Calculated properties

compound & space group & method & remark & m$_{e}$* [m₀] \\
\hline
BaMoO4 & Cmcm & r²SCAN & - & 1.41 \\
tetragonal K$_{4}$Li$_{4}$Se$_{3}$S & I4mm & GGA-PBEsol & - & 0.28 \\
monoclinic Mg$_{2}$Ge$_{2}$AsP$_{3}$ & C2 & GGA-PBEsol & doubtful & 0.35 \\
tetragonal XeBr$_{2}$ & I4/mmm & GLLB-SC & doubtful & 0.97 \\
monoclinic ordered Al$_{0.75}$In$_{0.25}$Se$_{2}$ & Cm & PBEsol+D3(BJ) & - & 0.60 \\
monoclinic NaAgGe$_{2}$H$_{6}$ & Pm & GGA-PBEsol & - & 0.48 \\
Ba2SrS3 & Immm & GGA-PBEsol & doubtful & 0.42 \\
monoclinic BaTa$_{2}$O$_{6}$ & C2/m & r²SCAN & - & 1.11 \\